First-principles data

Q: What does r2SCAN on HSE06 geometries give for S_{C}-V_{C} in 4H-silicon carbide (P63mc, hexagonal) (4H polytype, charge +1, spin 1/2, on the hexagonal site of C and the quasi-cubic site of C, about Cs symmetry, nucleus: Si with 4 C at 1.87 to 1.90 Å, 3.07 Å from the atom with the most spin, mean of 2 alike) (remark: rough, as it's sensitive to the k-mesh; the isotropic part lacks core polarization)?
A: The isotropic ²⁹Si hyperfine coupling a is -8.35 MHz and the axial ²⁹Si hyperfine coupling b (A∥ = a + 2b) is -2.52 MHz.